Formula  Space group  Method  Near-Fermi-level density of states (DOS, window half-width ≈ 0.4 eV) [states/eV per atom]  Near-EF spin polarization [%]  Maximum spin magnetic moment on a single atom [μ_B]
UNiP₂  P4/nmm, no. 129  PBEsol  1.380  47.91  1.070